DFT results

When the hexagonal Ti₂InN (0001)/cubic LaAlO₃ (110) interface is calculated with r2SCAN+rVV10 (remark: this method failed a lab check: work of separation), the work of separation W_sep is 2.51 J/m².

We ran HSE06 + spin-orbit coupling on the Al₀.₀₆₂₅Ga₀.₉₃₇₅N/In₀.₃₇₅Al₀.₆₂₅N heterojunction grown on ZnO(0001) (remark: this method failed a lab check: barrier for holes) and found that its Ev(Al₀.₀₆₂₅Ga₀.₉₃₇₅N) - Ev(In₀.₃₇₅Al₀.₆₂₅N) is 0.0343 eV.

We ran r2SCAN with HSE06 band edges on TiAl on InAlAs2(001) (remark: this method failed a lab check: a barrier's change between two contacts on one III–V crystal; this method failed a lab check: a barrier's change between two nitrides or other such compounds on Si or Ge) and found that its n-SBH is 0.473 eV and its p-SBH is 0.887 eV.

We ran r2SCAN+rVV10 on the rhombohedral NaYS₂ (0001)/tetragonal Ba₄As₂O (001) interface, coincidence cell 2 and found that its work of separation W_sep is 0.872 J/m², its minimum atom–atom distance between film and substrate is 2.68 angstrom and its interface dipole (ID) is -2.22 eV.

We ran r2SCAN+rVV10 on the B1 LaBi (100)/cubic Laves phase YRh₂ (100) interface and found that its work of separation W_sep is 1.99 J/m², its minimum atom–atom distance between film and substrate is 2.58 angstrom and its Φ(LaBi) − Φ(YRh₂) is -0.487 eV.

We ran r2SCAN+rVV10 on Cmcm NiB(111) on Fm-3m LiF(100) (remark: this method failed a lab check: work of separation) and found that its work of separation W_sep is 0.350 J/m².

We ran r2SCAN+rVV10 on Fm-3m NaCl(100) on I41/a SrMoO4(001) and found that its work of separation W_sep is 0.595 J/m², its minimum atom–atom distance between film and substrate is 2.30 angstrom and its interface dipole (ID) is -0.415 eV.

When Sn3Al on amorphous Al2O3 is calculated with r2SCAN (remark: a learned potential made the glass; this method failed a lab check: effective work function on HfO₂), the effective work function is 4.10 eV.